hexagonal GaN, defect pair of a zinc dopant on a gallium site and a vacancy on the nitrogen sublattice (Zn_Ga–V_N), charge +1, spin 1/2, about Cs symmetry, nucleus: Ga with 4 N at 1.93 to 1.98 Å, 3.07 Å from the atom with the most spin, mean of 2 alike
functional: r2SCAN on HSE06 geometries
remark: this charge is never the stable one; rough, as it's sensitive to the k-mesh; the isotropic part lacks core polarization; in a test radical the isotropic part was over 25% off the all-electron value
isotropic hyperfine parameter a(⁶⁹Ga): 23.7 MHz
axial hyperfine coupling constant b of ⁶⁹Ga (with A∥ = a + 2b): 1.73 MHz

β-Ga2O3, defect pair of a germanium dopant on a gallium site and a magnesium dopant on a gallium site (Ge_Ga–Mg_Ga), charge +1, spin 1/2, on the Ga site with 4 O at a mean 1.84 Å and the Ga site with 6 O at a mean 2.00 Å, about C1 symmetry, nucleus: Ga with 4 O at 1.82 to 1.90 Å, 1.9 Å from the atom with the most spin, the higher in isotropic coupling's size of 2 such
functional: DFT-HSE06
remark: the isotropic part lacks core polarization
isotropic hyperfine parameter a(⁶⁹Ga): -56.9 MHz
axial hyperfine coupling constant b of ⁶⁹Ga (with A∥ = a + 2b): -0.79 MHz